Pu in P2_1/m, no. 11 by DFT (r2SCAN) -> maximum ρλ over the transport axes 23.3 ×10⁻¹⁶ Ω m²
Sc3Co2Si2 in Pbcm, no. 57 by DFT (r2SCAN) -> maximum ρλ over the transport axes 44.5 ×10⁻¹⁶ Ω m², degree of spin polarization of the current -2 %
LuPt2B in P6_222, no. 180 by DFT (r2SCAN) -> maximum ρλ over the transport axes 65.8 ×10⁻¹⁶ Ω m²
IrAuZn2 in P4/mmm, no. 123 by DFT (r2SCAN) -> maximum ρλ over the transport axes 18.5 ×10⁻¹⁶ Ω m²
ZrPd6Au2 in P4_2/mnm, no. 136 by DFT (r2SCAN) -> maximum ρλ over the transport axes 22.5 ×10⁻¹⁶ Ω m²
BaTiTe3 in C222_1, no. 20 by r2SCAN+rVV10 -> maximum ρλ over the transport axes 200 ×10⁻¹⁶ Ω m²
Ag3Zn4Al4 in P-1, no. 2 by DFT (r2SCAN) -> maximum ρλ over the transport axes 12.9 ×10⁻¹⁶ Ω m²
LaMgAu2Zn in I-4m2 by DFT (r2SCAN) -> maximum ρλ over the transport axes 12.7 ×10⁻¹⁶ Ω m²
ScSi in Pnma by DFT (r2SCAN) -> maximum ρλ over the transport axes 40.2 ×10⁻¹⁶ Ω m²
Pt3Cu4 in Imm2, no. 44 by DFT (r2SCAN) -> maximum ρλ over the transport axes 24.5 ×10⁻¹⁶ Ω m²
NaLiIrCl6 in P-31c, no. 163 by DFT (r2SCAN) -> maximum ρλ over the transport axes 150 ×10⁻¹⁶ Ω m², degree of spin polarization of the current -100 %
Ta2VMn in P4/mmm by DFT (r2SCAN) -> maximum ρλ over the transport axes 11.0 ×10⁻¹⁶ Ω m²